First-principles data

When Ca3Ta2O8 (space group I41/a) is calculated with HSE, the high-frequency dielectric constant ε∞ is 3.67, the refractive index n is 1.92, the refractive index anisotropy (Δn) is 0.004, the normal-incidence reflectivity from ε∞ is 0.099 and the electronic polarizability is 19.2 Å³ per formula unit.